GeSiB$_{5}$ (C2), (201) facet / r²SCAN+rVV10 / surface energy σ 2.62 J m-2
Zr$_{6}$SiB$_{11}$ (P$\bar{6}$2m), (11$\bar{2}$3) facet / DFT (r2SCAN) / surface energy σ 2.70 J m-2
TcNb$_{9}$Hf$_{2}$ (Pmma), (116) facet / DFT (r2SCAN) / surface energy σ 2.22 J m-2
Cu$_{3}$Se$_{4}$ (R$\bar{3}$m), (01$\bar{1}$5) facet / r²SCAN+rVV10 / surface energy σ 0.47 J m-2
Cu$_{3}$GeS$_{4}$ (I$\bar{4}$2m), (112) facet / r²SCAN+rVV10 / surface energy σ 0.75 J m-2
ZnCd$_{2}$Mg$_{4}$Li$_{14}$Si$_{7}$Te$_{28}$ (I$\bar{4}$), (001) facet / DFT (r2SCAN) (remark: may be polar) / surface energy σ 0.49 J m-2
In$_{3}$BrCl$_{3}$ (R3c), (10$\bar{1}$0) facet / r²SCAN+rVV10 (remark: perhaps lowered by a distortion) / surface energy σ 0.27 J m-2
SOF$_{2}$ (Pca2$_{1}$), (111) facet / r²SCAN+rVV10 (remark: may be polar) / surface energy σ 0.24 J m-2
La4Ge3 (I-43d), (211) surface / DFT (r2SCAN) / surface energy σ 0.98 J m-2
Co3PtSi4 (R3), (01-12) surface, no spin / DFT (r2SCAN) / surface energy σ 1.28 J m-2
Zn$_{3}$CuLuCaAs$_{4}$ (P3m1), (01$\bar{1}$2) facet / DFT (r2SCAN) (remark: may be polar) / surface energy σ 0.54 J m-2
HgAg$_{2}$GeTeSe$_{3}$ (Cm), (11$\bar{1}$) facet / r²SCAN+rVV10 (remark: perhaps lowered by a distortion) / surface energy σ 0.38 J m-2
anatase (TiO$_{2}$), (213) facet / DFT (r2SCAN) / surface energy σ 0.89 J m-2; vs measured: TiO2 (anatase, I41/amd): mean surface energy = 0.74 J/m² (anhydrous surface)
Mo$_{2}$W$_{2}$C$_{3}$ (P6$_{3}$/mmc), (10$\bar{1}$1) facet / DFT (PBEsol) / surface energy σ 3.46 J m-2
rhombohedral LaGaO3 (R-3c), (12-32) surface / DFT (r2SCAN) / surface energy σ 1.24 J m-2
Tl$_{2}$SiF$_{6}$ (P$\bar{3}$m1), (10$\bar{1}$2) facet / r²SCAN+rVV10 / surface energy σ 0.32 J m-2